{"formula": "Ru", "sg": "No. 194", "case": "defect pair of interstitial oxygen and off-center fluorine substituting for ruthenium, pair at 3.36 Å in a cell of 96 lattice sites, no bridging host atoms, 3 Ru in the first shell of F, 4 in that of O", "xc": "RPBE on rescaled r2SCAN geometries", "remark": "not checked against measurements; may include binding to the vacancy beside F; the interaction reaches far, so further shells and periodic images may matter", "binding energy (positive for attraction) [eV]": 0.412}
{"formula": "sapphire (Al2O3)", "case": "C_Al–Si_Al, charge +1, spin 1/2, about C3 symmetry, nucleus: O with 4 Al at 1.84 to 1.96 Å, 2.57 Å from the atom with the most spin, mean of 3 alike", "xc": "DFT-HSE06", "isotropic ¹⁷O hyperfine constant A_iso [MHz]": -6.80, "anisotropic part b of the ¹⁷O hyperfine interaction (A∥ = a_iso + 2b) [MHz]": -2.75, "¹⁷O NQCC [MHz]": 2.49, "nuclear quadrupole coupling asymmetry η": 0.53, "integrated spin magnetization in the atom's Voronoi volume [electrons]": 0.018, "s-projected spin magnetization within the atom's PAW sphere [electrons]": 0.001}
{"formula": "amorphous In-Ga mixed oxide with a molar In-to-Ga ratio of 2:1", "case": "O atom (bonded to 1 In and 2 Ga; 3.77 Å from the defect) at interstitial H (charge -1; as H on metal; nearest metals In at 1.8 Å, In at 2.0 Å, Ga at 2.7 Å, In at 3.5 Å and In at 3.6 Å)", "xc": "DFT-r2SCAN", "remark": "not checked against measurements; a learned potential made the glass; usually not the lowest form at this charge; includes a lasting rearrangement of the glass; without the cell's charged background, about 0.2 eV higher per unit of positive charge; with the core hole its sign may differ", "initial-state O 1s core-level binding energy shift relative to the O average in the defect-free film [eV]": 0.02, "O 1s binding energy shift in the initial-state approximation, relative to the same atom without the defect [eV]": -0.01}
{"formula": "precursor complex in the gas-phase ligand metathesis of Ga(CH3)3 with SiCl(CH3)3 giving Ga(CH3)2Cl and Si(CH3)4", "case": "multiplicity: singlet", "xc": "ωB97X-D3(BJ)", "distance between the Si and C atoms that become bonded in the reaction [Å]": 4.01, "MBO(Si–C) for the bond formed during the reaction": 0.00}
{"formula": "the reaction Si3H8* → SiH3SiH2SiH2* + H* on Co/Si-terminated CoSi(100) precovered with 2.6 acac per nm²", "case": "1.56 nm² cell, acac: acetylacetonate", "xc": "harmonic transition-state theory on RPBE//rev-vdW-DF2", "remark": "an adsorbate has partly split; it may split as it lands", "log10 of the forward rate constant in s⁻¹ at 200 °C": 7.9, "log10 of the forward rate constant in s⁻¹ at 300 °C": 8.8, "log10 of the forward rate constant in s⁻¹ at 400 °C": 9.4}
{"formula": "luzonite Ga3AlAs4", "sg": "No. 215", "case": "point defect Re_Ga, ordered alloy", "xc": "DFT-r2SCAN", "Bader charge of the Re atom in charge state +2 [e]": 0.58, "Bader charge of the Re atom in charge state +1 [e]": 0.51, "Bader charge of the Re atom in charge state 0 [e]": 0.42, "Bader charge of the Re atom in charge state -1 [e]": 0.32}
{"formula": "interstitial H atom in the vicinity of the a-ZrO2/a-Al2O3 interface", "case": "0.3 Å deep in the amorphous Al2O3 measured from interface #2, number of bonds: 1 to O for charge +1 e, 2 to Zr for charge -1 e", "xc": "DFT-HSE06", "remark": "one site in one model; the H stays a proton, with its electrons on the stack's own atoms", "total spin magnetisation in charge state 0 [Bohr magnetons]": 1, "distance from the H atom to its nearest bonded neighbor, O, in the 0 charge state [Å]": 0.966, "IAO partial charge on H (charge state 0) [e]": 0.37, "maximum Hirshfeld spin moment on a single atom (Zr), charge state 0 [Bohr magnetons]": 0.38}
{"formula": "one-third dissociated H2S monolayer on zinc-blende ZnS(110) (one molecule per surface Zn, fragments SH and H)", "case": "band of the torsion of SH bonded to Zn (mixed with the torsion of SH2 bonded to Zn; one mode per cell) at the reacting site before the step S-H* + MoO2Cl2 → S-MoO2Cl* + HCl, cell area 1.2 nm²", "xc": "rev-vdW-DF2", "remark": "not checked against measurements; less sure, as it couples to atoms that were held", "per-cell infrared absorption intensity for light polarized normal to the surface [km/mol]": 0.1}
{"formula": "amorphous In-Zn oxide (In:Zn = 1:3)", "case": "O atom (neighbours Zn at 1.92 Å (which has 4 O), Zn at 1.95 Å (3 O), Zn at 1.98 Å (4 O), Zn at 2.05 Å (4 O); 2.71 Å from the defect) at an O vacancy (charge 0; the missing O was bonded to 1 In and 3 Zn; nearest metals Zn at 1.5 Å, Zn at 1.5 Å, In at 2.1 Å, Zn at 2.5 Å and Zn at 3.0 Å)", "xc": "r2SCAN ΔSCF", "remark": "not checked against measurements; a learned potential made the glass; it may ionize in a larger cell", "O 1s core-level binding energy shift relative to the O average in the defect-free film [eV]": -0.15}
{"formula": "FE PbTiO3 (tetragonal, P4mm, (001) orientation) between the Co-terminated faces of two CoAl(001) electrodes shorted together", "case": "16 cation planes thick, ending in TiO2 below and PbO above, CsCl-type CoAl strained to fit the film, abrupt single-domain model, polarized toward the top interface, planes counted from the interface that the polarization points away from", "xc": "r2SCAN+rVV10", "remark": "not checked against measurements", "out-of-plane polar cation–anion displacement δ_z in cation plane 7 [Å]": 0.27, "out-of-plane polar cation–anion displacement δ_z in cation plane 8 [Å]": 0.35, "out-of-plane polar cation–anion displacement δ_z in cation plane 9 [Å]": 0.27, "out-of-plane polar cation–anion displacement δ_z in cation plane 10 [Å]": 0.35, "out-of-plane polar cation–anion displacement δ_z in cation plane 11 [Å]": 0.27, "out-of-plane polar cation–anion displacement δ_z in cation plane 12 [Å]": 0.35}
{"formula": "InGaZnO4", "sg": "No. 10", "case": "N_O–N_O, Ga and Zn ordered in rows, charge -1, spin 1/2, on the O site with 2 Ga and 2 Zn at a mean 2.03 Å and the O site with 2 Ga and 2 Zn at a mean 2.03 Å, about C1 symmetry, nucleus: O with 2 Ga at 1.87 to 2.19 Å and 2 Zn at 1.97 Å, 2.77 Å from the atom with the most spin", "xc": "r2SCAN on HSE06 geometries", "remark": "the sign means little, as η is near 1", "¹⁷O NQCC [MHz]": -2.70}
{"formula": "the reactant complex of the gas-phase ligand exchange BHCl2 + BH3 → BH2Cl + BH2Cl", "case": "singlet", "xc": "ωB97M-V//ωB97X-D3(BJ)", "remark": "not checked against measurements", "ΔH(298 K) relative to separated reactants [kJ mol⁻¹]": -95.0}
{"formula": "the reaction SiCl4* → SiCl3* + Cl* on Ru/Si-terminated CsCl-type RuSi(110) precovered with 16.5 Ru per nm²", "case": "0.97 nm² cell", "xc": "rev-vdW-DF2", "remark": "this method missed its lab check on clean surfaces' barriers; the program warned about an electronic state; the saddle is mainly another motion than the bond's breaking; DFT didn't follow the whole path; further bonds break past the saddle", "E_a from the adsorbed reactant [eV]": 0.07, "saddle-point energy with respect to the gaseous reactant [eV]": -0.62}
{"formula": "cubic diamond (C)", "case": "As_C–H_i, μ_tot(q = +2) = 0 μB, μ_tot(q = +1) = 1 μB", "xc": "HISS", "remark": "the pair isn't bound at some charges; such values missed their lab check", "vertical emission energy for radiative electron capture at charge state +2 [eV]": 2.76, "optical ionization energy (vertical) for electron detrapping from charge +1 [eV]": 5.62, "vertical optical emission energy, defect to valence band, charge +1 before capture [eV]": 0.40, "vertical photoionisation energy for hole release from charge state +2 [eV]": 3.26}
{"formula": "(100) surface of MgO, initially bare, where 5.7 O per nm² are each replaced by 2 F", "case": "recoil ejection of F from the surface, outermost F atom with 3 F-Mg bonds to the surface, 10.26 eV recoil along the outward surface normal, 1.41 nm² cell, 0 K, single trajectory", "xc": "r2SCAN molecular dynamics", "remark": "the fragment may still share charge with the slab where its flight was stopped", "peak pull-back force F_max(F) [eV/Å]": 2.65, "upward displacement of the F atom at maximum force [Å]": 1.61, "trajectory angle to the surface normal upon detachment of the fluorine [deg]": 22, "in-plane kinetic energy of F on leaving the surface [eV]": 0.43, "kinetic energy in the slab upon escape of the fluorine atom [eV]": 0.74, "greatest atomic displacement in the substrate at the instant the recoiling F escapes [Å]": 0.40}
{"formula": "amorphous In-Ga-Zn-O (In:Ga:Zn = 2:1:3)", "case": "O atom (of a hydroxyl; neighbours Zn at 1.98 Å (which has 4 O), Zn at 2.00 Å (4 O), Zn at 2.09 Å (4 O); H at 1.022 Å; 1.02 Å from the defect) at interstitial H (charge +1; as a hydroxyl; nearest metals Zn at 2.3 Å, Zn at 2.3 Å, Zn at 2.7 Å, Zn at 2.7 Å and Ga at 2.8 Å)", "xc": "LAK with a full core hole on r2SCAN geometries", "remark": "such values missed their lab check; a learned potential made the glass", "O K-edge XAS onset shift vs. the same atom in the defect-free structure [eV]": 1.98, "O K-edge absorption centroid shift relative to the same atom without the defect [eV]": 1.14}
{"formula": "amorphous In-Ga-Zn oxide (In:Ga:Zn = 1:3:6)", "case": "O atom (bonded to 1 In, 1 Ga and 1 Zn; 2.86 Å from the defect) at interstitial H (charge -1; as a hydroxyl; nearest metals Zn at 2.4 Å, In at 2.6 Å, Ga at 2.6 Å, Ga at 2.6 Å and Zn at 2.7 Å)", "xc": "HSE06 on r2SCAN geometries", "remark": "such values missed their lab check; a learned potential made the glass; metals trap two of the electrons, and in HSE06 such forms are almost never as stable as charge +1", "¹⁷O quadrupole coupling C_Q (eQV_zz/h) [MHz]": 3.77}
{"formula": "amorphous SiO2 with 4.1 F atoms/nm²", "case": "C atom (bonded to 2 H, N and C; C-N 1.46 Å, C-C 1.52 Å; one of 7 alike) of intact adsorbed Hf(NEt2)4, surface concentration Γ = 0.69 nm⁻²", "xc": "r2SCAN ΔSCF on r2SCAN+rVV10 geometries", "remark": "its lab check passed, but had no case like this; one small patch, and a learned potential made the glass; the surface is metastable, as it has a lower form", "C 1s core ionization energy (relative to the vacuum level of the surface with no adsorbate, calibrated using one experimental peak) [eV]": 291.14}
{"formula": "O-deficient site (V_O) with added S close to the a-HfO2/a-SiO2 interface", "case": "0.3 Å into the a-HfO2 from interface 1", "xc": "TASK", "remark": "one site in one model; one charge is only metastable; the glass itself may hold the carrier; includes a wider rearrangement of the stack; an unsure charge correction; the same calculation in HSE06 missed its lab check", "defect level (+4/+3) above E_V of a-HfO2 [eV]": -0.14}
{"formula": "adsorbate-free θ-phase TaN(0001) with Ta as the top layer", "case": "ordered monolayer of the thiol C18H38S (R-SH → RS* + ½ H2, R = octadecyl), 4.48 molecules/nm², 1 per cell", "xc": "r2SCAN+rVV10 on rev-vdW-DF2 geometries", "remark": "not checked against measurements; the uncoated surface has a lower, rebuilt form", "ΔE_rxn per molecule (vs uncoated surface + gas, negative if favourable) [eV]": -4.71}
{"formula": "amorphous Ga-Zn mixed oxide with a molar Ga-to-Zn ratio of 5:1", "case": "Ga atom (bonded to 3 O and 1 H; to 4 O without the defect; 1.73 Å from the defect) at an O vacancy holding two H (charge +2; as one H on metal and a hydroxyl; the missing O was bonded to 3 Ga; nearest metals Ga at 1.8 Å, Ga at 1.8 Å, Ga at 2.5 Å, Ga at 3.3 Å and Ga at 3.4 Å)", "xc": "HSE06 on r2SCAN geometries", "remark": "such values missed their lab check; a learned potential made the glass", "⁷¹Ga quadrupole coupling constant (C_Q) [MHz]": 27.9}
{"formula": "amorphous Ga2O3", "case": "Ga atom (bonded to 4 O at 1.76 to 2.14 Å), defect-free, quenched sample 5", "xc": "LAK on r2SCAN geometries", "remark": "such values missed their lab check; a learned potential made the glass", "⁷¹Ga quadrupole coupling constant (C_Q) [MHz]": 39.7}
{"formula": "IrSi", "sg": "Pnma", "case": "Rh migration by the vacancy mechanism, on Ir's site, paired with a vacancy of Ir, axes b < a < c, rich limits set by the pure elements or spontaneous vacancies, ignoring other compounds", "xc": "DFT-r2SCAN", "remark": "this method missed its lab check; an upper bound; diffusion in real samples may be far faster", "E_a for diffusion, equilibrium c_v, Ir-rich [eV]": 4.71, "E_a for diffusion, equilibrium c_v, Si-rich [eV]": 3.25}
{"formula": "gas-phase conversion of Mo(OH)2F4 to Mo(OH)3F3 via protonolysis by H2O with release of HF", "xc": "transition-state theory with Eckart tunneling on r2SCAN-D4//ωB97X-D3(BJ)", "remark": "the same calculation in ωB97M-V missed its lab check on rates", "log₁₀ of the rate coefficient in cm³ molecule⁻¹ s⁻¹ at 100 °C in the high-pressure limit": -19.7, "log₁₀ of the rate coefficient in cm³ molecule⁻¹ s⁻¹ at 200 °C in the high-pressure limit": -18.6, "log₁₀ of the rate coefficient in cm³ molecule⁻¹ s⁻¹ at 300 °C in the high-pressure limit": -17.8, "log₁₀ of the rate coefficient in cm³ molecule⁻¹ s⁻¹ at 400 °C in the high-pressure limit": -17.3}
{"formula": "V_In near the interface of Al2O3 with cation-terminated In0.5Ga0.5As(001)", "case": "3.3 Å into the In0.5Ga0.5As from interface 2, the lower cation-terminated (001) face of In0.5Ga0.5As against Al2O3, at a site bonded to 4 As, Fermi level at the VBM of In0.5Ga0.5As, against tetragonal In", "xc": "HISS", "remark": "one site in one model; the defect moves or rebonds away from this site; a hybrid's energy for a metal is a doubtful reference; not checked against measurements", "formation energy, charge state +2 [eV]": 2.72, "formation energy, charge state +1 [eV]": 2.39}
{"formula": "amorphous Ga-Zn mixed oxide with a molar Ga-to-Zn ratio of 1:5", "case": "mean spectrum of 8 random O atoms, quenched structure 6, no defects, broadening of 1 eV, energy axis shifted so the ZnO peak matches experiment", "xc": "LAK with a full core hole on r2SCAN geometries", "remark": "not checked against measurements; a learned potential made the glass", "O K-edge XANES peak cross-section (only peak) [Mb]": 1.04}
{"formula": "SiIOCH(CH2N(CH3)2)(CH3) adsorbed on NiSi(010) with mixed Ni/Si termination (lattice axes ordered b < a < c)", "xc": "rev-vdW-DF2", "remark": "some starts fell apart, so it may be short-lived", "total net Bader charge summed over the adsorbate atoms [e]": -0.24, "ΔΦ upon adsorption (1 adsorbate per 1.16 nm²) [eV]": -1.13, "top harmonic vibrational frequency of the adsorbed species [cm⁻¹]": 3073}
{"formula": "gas-phase ligand exchange Ru(acac)2(CO)2 + AlH3 → RuH(acac)(CO)2 + AlH2(acac)", "case": "acac: acetylacetonate", "xc": "PW6B95-D3(BJ)//ωB97X-D3(BJ)", "remark": "not checked against measurements", "ΔH_r(T = 298 K) [kJ mol⁻¹]": -203.7}
{"formula": "Cl dopant at the O site of amorphous In-Zn-O with cation ratio In:Zn = 1:1", "case": "at the position of a host O atom formerly bound to In (2.08 Å), In (2.12 Å) and In (2.15 Å)", "xc": "HISS", "remark": "a learned potential made the glass; not checked against measurements; one site in one model; one of its charges may have a lower form; may include the glass's own relaxation; includes a lasting rearrangement of the glass", "E_c − ε(+/-) [eV]": -0.44}
{"formula": "rutile GeO2", "sg": "No. 136", "case": "point defect In_Ge, in the q = -1 charge state", "xc": "PBEsol (partly with r2SCAN force constants) + T-matrix", "remark": "not checked against measurements; the defect's scattering is probably a little low; a charged defect's resonance can depend on the cell's size", "lowest-lying phonon scattering resonance frequency, phase-shift derived, sharp or broad [THz]": 3.1}
{"formula": "(100)-oriented germanium (2×1 surface, 1 OH + 1 H on each dimer, all OH on one side of the dimer row)", "case": "etch step (*Ge)2(*GeH)Ge(OH) + HBr(g) → (*Ge)2GeBr(OH) + *GeH2 (HBr breaking the Ge-Ge dimer bond), at the Ge initially bonded to O at 1.80 Å and to Ge at 2.44, 2.45 and 2.51 Å, breaking its 2.51 Å bond, 1.28 nm² cell", "xc": "HSE06-D3(BJ)//r2SCAN+rVV10", "remark": "not checked against measurements; a proton is already shared or passed in the adsorbed state", "pre-reaction adsorption energy (negative = favorable) [eV]": -0.99}
{"formula": "4H-SiC", "sg": "No. 186", "case": "point defect Zn_Si, Si(h) site, total magnetization 3 μ_B (q = +1) and 2 μ_B (q = 0)", "xc": "DFT-HSE06", "remark": "the spin is unsure", "ε(+/0) − E_v [eV]": 0.22, "E_c − ε(+/0) [eV]": 2.92}